We ran GGA-PBEsol on orthorhombic ScBi3O4S2 in Amm2 (remark: doubtful: the cell and its end members may not have kept one structure) and found that its ΔE_mix vs. I4/mmm Bi2O2S and I4/mmm Sc2O2S is 29.90 meV per atom.
When orthorhombic ScBiO2S in Cmcm is calculated with WC (remark: doubtful: it includes the strain energy of another functional's geometry), the ΔE_mix vs. I4/mmm Bi2O2S and I4/mmm Sc2O2S is 41.20 meV per atom.